ωB97M-V//r2SCAN+rVV10 gives the etch step (*O)2SiF(OH) + HCl(g) → (*O)SiClF(OH) + *OH (HCl breaking the Si-O back bond) on α-quartz SiO2(0001) with 9.7 geminal silanols per nm² (1.44 nm² cell) (remark: not checked against measurements) an adsorption energy before reaction (negative if bound) of -0.22 eV, a reaction energy (from the separated reactants to the product) of 0.78 eV and a reaction energy (from the separated reactants to the product, at the best site found) of 0.27 eV.

rev-vdW-DF2//r2SCAN+rVV10 predicts that the etch step (*Ge)(*Si)(*SiH)SiF + HF(g) → (*Si)(*SiH)SiF2 + *GeH (HF breaking the Si-Ge back bond; Ge in place of one of the site's Si neighbours) on Si(100)-(2×1), with one H on each dimer atom (1.18 nm² cell) (remark: not checked against measurements) has an adsorption energy before reaction (negative if bound) of -0.33 eV and a reaction energy (from the separated reactants to the product) of -0.58 eV.

r2SCAN+rVV10 predicts that the reaction SiH2Cl2(g) → SiHCl2* + H* (dissociative adsorption) at neighbouring atoms of two dimers in one row (bare Ge and bare Ge) on clean Si(001)-2×1 (2.36 nm² cell) (remark: not checked against measurements) has an adsorption energy before reaction (negative if bound) of -0.45 eV.